{"formula": "interstitial carbon close to the interface of SiO2 with the (1-100) face of 4H-SiC", "case": "4H-SiC side of interface 2, 6.2 Å deep, C_1Si_2 in the +2 state, Si_4 in the -2 state", "xc": "r2SCAN", "remark": "one site in one model; the defect moves or rebonds away from this site; its depth differs with its charge; the same calculation in HSE06 missed its lab check", "(-1/-2) charge transition level above the VBM of 4H-SiC [eV]": 2.51}